DFT results

formula & system & functional & piezoelectric tensor component e33 at fixed internal coordinates [C m⁻²] & relaxed-ion minus clamped-ion piezoelectric constant e33 [C m⁻²] & clamped-ion elastic stiffness constant c33 [GPa] \\
\hline
Sn-alloyed polar Pca2₁ ZrO$_2$ with Sn on 6.25% of cation sites & film orientation (111), biaxial strain 0%, alloy model: one Zr$_{30}$Sn$_2$O$_{64}$ SQS, domain state: single, tensor axes: 1 = long axis, 3 = P direction from the fluorite reference & r2SCAN+rVV10 & 0.64 & -2.72 & 424 \\